Calculated properties

We ran r2SCAN meta-GGA on the (110) facet of Ba4Bi2S (C2/m) (d_slab = 8.9 Å) and found that its calculated band gap Eg is 0.99 eV. When the (100) facet of In5Sn6 (C2/m) (d_slab = 9.1 Å) is calculated with HSE06 hybrid DFT, the calculated band gap Eg is 0.00 eV. We ran r2SCAN meta-GGA on YCu3P2 (C2/m) and found that its calculated band gap Eg is 0.00 eV. We ran HSE06 hybrid DFT on the (11-20) facet of V3CrAl2C2 (P3m1) (d_slab = 7.2 Å) and found that its calculated band gap Eg is 0.00 eV. We ran HSE03 on the (110) surface of CaSc4Ga5 (P4/mmm) (9.5 Å film) and found that its calculated band gap Eg is 0.00 eV. We ran HSE06 hybrid DFT on Ru4FeIr4 (I4/mmm) and found that its calculated band gap Eg is 0.00 eV. We ran HSE06 hybrid DFT on a (100)-oriented slab of NbNiAs (~9 Å thick, outermost As replaced by P) and found that its calculated band gap Eg is 0.00 eV. When HfFe2Ni3 (Imm2) is calculated with rVV10, the calculated band gap Eg is 0.00 eV. When In2Al2As3Sb (Cm) is calculated with HISS, the calculated band gap Eg is 1.15 eV. We ran HSE06 hybrid DFT on a (001)-oriented slab of PtCu2 (~11 Å thick, outermost Cu replaced by Ag) and found that its calculated band gap Eg is 0.00 eV. We ran r2SCAN meta-GGA on Pt2ZnGa2 (P4/mbm) and found that its calculated band gap Eg is 0.00 eV. We ran DFT (PBEsol) on the (10-10) facet of AuRhO2 (P63/mmc) (d_slab = 5.3 Å) and found that its calculated band gap Eg is 0.00 eV. We ran WC on the (110) facet of HfFeB4 (Cmmm) (d_slab = 11.1 Å) and found that its calculated band gap Eg is 0.00 eV. We ran HSE06 hybrid DFT on a (010)-oriented slab of RbAg2Cl3 (thickness ≈ 8 Å, indices referred to the ordered cell, Au substituted for the outermost Ag) and found that its calculated band gap Eg is 2.02 eV. When CaPbCu2As2F2 (Imma) is calculated with DFT-LDA, the calculated band gap Eg is 0.00 eV. When Ni6SnGeSe8 (Imm2) is calculated with HSE06 hybrid DFT, the calculated band gap Eg is 0.00 eV.